{"compound": "MgZnO2 (Pmc2₁) with 3.12% In on the Mg site, 6.6×10²⁰ In atoms/cm³", "system": "long-range-ordered alloy, regularly spaced neutral dopants, constrained to the pristine r2SCAN cell, no SO coupling", "method": "LAK on r2SCAN geometries", "remark": "the same calculation in HSE06 missed its lab check", "band-filling shift of the absorption edge for as many electrons in the rigid bands of the dopant-free host [eV]": 0.746, "Drude effective mass of the dopant-free host with as many conduction electrons, modelled with rigid bands [m0]": 0.441, "unscreened plasma energy of the undoped host in the rigid-band approximation at the same electron concentration [eV]": 1.44}